DFT results

When wurtzite Ga0.75Sc0.25N with La on 8.33% of the cation sites (stress-free, one quasi-random Ga32Sc12La4N48 cell) is calculated with r²SCAN+rVV10 (remark: the same calculation in HSE06 missed its lab check), the calculated band gap Eg (counting any defect levels) is 2.22 eV.

We ran r²SCAN-D4//ωB97X-D3(BJ) on the electron-induced fragmentation of gas-phase CuF into F⁺, a neutral copper atom and 2 outgoing electrons (remark: not checked against measurements) and found that its thermodynamic threshold (T = 0 K) is 21.71 eV.